Calculated properties

Q: What does transition-state theory on rev-vdW-DF2//r2SCAN+rVV10 give for the reaction O-[C3H9Si]* + Hf(OiPr)4 → O-Hf(OiPr)3* + [C3H9Si]OiPr (Hf(OiPr)4 = tetraisopropoxohafnium) at a full inhibitor layer of (dimethylamino)trimethylsilane (bound by SiMe3(NMe2) + H* → SiC3H9* + C2H7N; 2.5 per nm²) on a-HfO2 with an OH site density of 6.7 sites/nm² (10 Pa gas pressure, 1.19 nm² cell) (remark: not checked against measurements; crowded by its periodic images; one patch of a glass that a learned potential made; with estimated vibrations)?
A: The log₁₀ of the net reaction rate per surface site (s⁻¹) at 150 °C, side reactions ignored is -13.7, the log₁₀ of the net reaction rate per surface site (s⁻¹) at 250 °C, side reactions ignored is -12.6 and the log₁₀ of the net reaction rate per surface site (s⁻¹) at 350 °C, side reactions ignored is -11.8.